Pt3SrSi2 (No. 191), Sb dopant on a Si site, 16.7% Sb / GGA-PBEsol / DOS within ~0.4 eV of EF 0.491 states/eV per atom